Simulation summary

## Lu2CaSe4 in C2/m, monoclinic
HSEsol results
enthalpy of formation: -2.1 eV atom⁻¹

## CdAuEu in Pnma, orthorhombic
DFT (PBE) results
enthalpy of formation: -0.7 eV atom⁻¹

## α-sodium tetrathioantimonate
HSE06 hybrid DFT results
magnetic moment: 0.0 Bohr magnetons per atom

## Nb7Sb in P4/mmm, tetragonal
DFT (PBE) results
volume per atom: 19 Å3/atom

## FeGdSi in P4/nmm, tetragonal
r2SCAN+rVV10 results
volume per atom: 18 Å3/atom

## BiAlTe3 in R3m
r2SCAN+rVV10 results
ρ: 6.02 g/cc
energy relative to competing phases: 55 meV per atom
cohesive energy: 3.10 eV atom⁻¹

## Ba3P14 in P-3m1, trigonal
r2SCAN+rVV10 results
magnetic moment: 0.0 Bohr magnetons per atom

## FeTiO2 in R-3m
r2SCAN+rVV10 results
volume per atom: 10 Å3/atom